Formula	Symmetry	Case	Functional	Remark	Result
sapphire (alumina)	-	point defect Cu_i, net spin 1 μB at charge 0 and 0 μB at charge -1, in a metastable form at charge 0	HSE06	one charge is never the lowest (negative U); such energies were too low in their lab check	vertical photoionisation energy for electron release from charge state -1 3.83 eV; vertical transition energy for radiative hole capture, initial charge state -1 4.28 eV
near-interface H interstitial at coherently strained Al0.5Ga0.5N on GaN(0001)	-	5.3 Å into the GaN from interface 1, the Ga face, (0001), of GaN against Al0.5Ga0.5N, bonded to 1 N at charge +1, bonded to 3 Ga at charge -1, Fermi level at the VBM of GaN, against H2 molecules	HISS	one site in one model; not checked against measurements	ΔEf, charge state 0 3.14 eV; ΔEf, charge state -1 5.57 eV
Ge(100)-(2×1), with one H on each dimer atom	-	etch step (*Ge)2(*GeH)Ge• + CF4(g) → (*Ge)2(*GeH)GeF + CF3(g) (the dangling bond taking F from CF4), 1.28 nm² cell	r²SCAN+rVV10	-	ZPE(TS) − ZPE(adsorbed reactant) -0.08 eV; zero-point vibrational energy (ZPVE) contribution to the transition state energy relative to isolated reactants -0.07 eV; zero-point energy correction to the adsorption energy prior to reaction 0.01 eV; change in zero-point energy from isolated reactants to isolated products -0.07 eV
hexagonal AlN (layered, basal planes fixed flat) with 18.8% Be cation-site occupancy and a compensating N-site vacancy fraction of 6.25%	-	stress-free, one quasi-random Al39Be9N45 cell	HSE06 on r²SCAN+rVV10 geometries	not checked against measurements	ΔE vs. wurtzite (B4) 178.7 meV per formula unit
a-InGaZnO (In:Ga:Zn = 2:1:3)	-	O atom (neighbours Zn at 1.95 Å (which has 4 O), In at 2.12 Å (6 O), In at 2.22 Å (6 O), Zn at 2.26 Å (6 O)), defect-free, quenched sample 3, 1 eV broadening, energy scale calibrated to ZnO's measured peak	r²SCAN with a full core hole	such values missed their lab check; a learned potential made the glass	rising-edge energy at 0.25 Mb in the O K-edge absorption spectrum 531.68 eV; center of gravity of the O K-edge absorption from 528 to 548 eV 538.31 eV; position of the 1st of 3 absorption peaks at the O K edge 533.4 eV; energy of the 2nd of 3 maxima in the oxygen K-edge X-ray absorption spectrum 536.9 eV; oxygen K-edge NEXAFS peak position (3rd peak out of 3) 546.4 eV
wurtzite AlN	P63mc	Mg on Al's site next to Y on Al's site, charge +1, spin 1, about C1 symmetry, nucleus: N with 3 Al at 1.90 to 1.94 Å and 1 Mg at 2.11 Å, 3.09 Å from the atom with the most spin	DD-PBE0 on HSE06 geometries	-	isotropic ¹⁴N hfcc 8.49 MHz; nitrogen-14 anisotropic hyperfine parameter (A∥ − a)/2 16.1 MHz; ¹⁴N NQCC 5.26 MHz; local spin population from Voronoi analysis 0.676 electrons
intermediate of the gas-phase ligand exchange Sc(Me-amd)3 + AlH3 → ScH(Me-amd)2 + AlH2(Me-amd)	-	singlet, with both the old and the new bonds; Me-amd: N,N'-dimethylacetamidinate	PW6B95-D3(BJ)//ωB97X-D3(BJ)	not checked against measurements	enthalpy relative to the separated reactants at 298 K -171.9 kJ mol⁻¹
polar orthorhombic (Pca21) HfO2 with La on 3.12% of the cation sites and V on 3.12% of the cation sites	-	stress-free, one quasi-random Hf30LaVO64 cell, uniform polarization reversal with oxygen crossing the cation planes, through Pbcm	PBEsol	not checked against measurements	ferroelectric switching energy barrier 149.5 meV per formula unit; energy offset of the reversed-polarization state from the starting state, without dopant migration -1.4 meV per formula unit; Ps = ΔP/2 along the c axis 71.5 μC/cm²